First-principles data

PET-MAD-S 1.6 (machine-learned potential) run on Pb2Mg2S3Se (Pmm2) (remark: without LO-TO splitting) finished: highest optical phonon frequency at Γ = 356 1/cm
r2SCAN meta-GGA run on ordered LiTlS0.5Te1.5 (C2) finished: mean distance between the thallium site and the 4 closest atoms = 2.797 Å